Simulation summary

Q: What does r²SCAN on r²SCAN+rVV10 geometries give for reacted COS (split into CO (on Co) and S (on Co)) on bare Co(0001) (coverage 1.19 per nm²) (remark: other products may be lower)?
A: The work function after adsorption is 5.51 eV.

Q: What does r²SCAN on r²SCAN+rVV10 geometries give for reacted SiH(NMe2)3 (split into C6H18N3Si (on Pt) and H (on Pt)) on clean Pt(111) (surface coverage 0.94 nm⁻²) (remark: other products may be lower)?
A: The work function after adsorption is 3.72 eV.

Task: estimate the r²SCAN on r²SCAN+rVV10 geometries result for the adsorbed product of the step CCTBA → CO* + C11H10Co2O5* (CCTBA dissociates at its Co-C bond) on clean W(110) (surface coverage 0.88 nm⁻²) (remark: the product may have lower forms).
Answer: work function after adsorption 4.65 eV

Q: What does r²SCAN on r²SCAN+rVV10 geometries give for intact adsorbed dicobalt hexacarbonyl tert-butylacetylene on distorted cubic TaN(100) without adsorbates (surface coverage 0.65 nm⁻²) (remark: the thin slab distorts; the surface is metastable, as it has a lower form; a lower magnetic state wasn't used; partly dissociated, with a bond stretched by over 18%)?
A: The work function after adsorption is 4.27 eV.

Q: What does r²SCAN on r²SCAN+rVV10 geometries give for intact adsorbed NH on Ru(0001) slab with an ordered (2×2) overlayer of O adatoms in threefold hcp positions (¼ monolayer) (surface coverage 0.99 nm⁻²)?
A: The work function after adsorption is 4.98 eV.

Q: What does r²SCAN on r²SCAN+rVV10 geometries give for intact adsorbed PF3 on clean Cu(111) (surface coverage 1.14 nm⁻²)?
A: The work function after adsorption is 4.81 eV.

Q: What does r²SCAN on r²SCAN+rVV10 geometries give for intact adsorbed SiMe3(NMe2) on bare Ta(110) (coverage 0.81 per nm²)?
A: The work function after adsorption is 3.44 eV.

Task: estimate the r²SCAN on r²SCAN+rVV10 geometries result for intact adsorbed SiCl2 on Ir(111)-(2×2)-O (θ = 1/4, fcc sites) (surface coverage 0.98 nm⁻²) (remark: a bond of the surface opens).
Answer: work function after adsorption 5.87 eV

Task: estimate the r²SCAN on r²SCAN+rVV10 geometries result for intact adsorbed Hf(OMe)4 on NH-terminated TiN(111) (1 ML of NH on the sites of the next N layer) (surface coverage 1.08 nm⁻²) (remark: an idealized termination).
Answer: work function after adsorption 4.08 eV